Simulation summary

Task: estimate the ωB97M-V/SMD//B3LYP-D4 with no outer waters result for [Fe(C6H4O2)2]²⁻(aq) (square planar, quintet, ligand bound by 4 phenolic O; ligand, in any protonation state: catecholate).
Answer: E_HOMO -6.907 eV, ε_LUMO (orbital may be diffuse) 1.023 eV, solvation free energy (continuum model) -698.6 kJ mol⁻¹ and μ about the COM 0.02 D

Q: What does ωB97M-V/SMD//B3LYP-D4 with no outer waters give for the aqueous species Sr(C4H5O6)(H2O)7⁺ (dodecahedral, singlet, ligand bound by 1 carboxyl O, protonated at alcohol O ×2 and carboxyl O; ligand, in any protonation state: L-tartrate)?
A: The E_HOMO is -10.498 eV, the ε_LUMO (orbital may be diffuse) is 0.342 eV, the solvation free energy (continuum model) is -411.5 kJ mol⁻¹ and the μ about the COM is 23.64 D.